DFT results

DFT-PBEsol gives InGaTe3 (P63/mmc) (remark: doubtful) an elastic tensor component C11 of 48.31 GPa, an elastic tensor component C12 of 61.83 GPa, an elastic tensor component C13 of 25.61 GPa, an elastic tensor component C33 of 85.99 GPa and an elastic tensor component C44 of 12.09 GPa.
MACE-MPA-0 (machine-learned potential) predicts that SiGe (I-4m2) has a heat of formation of 0.30 eV atom⁻¹.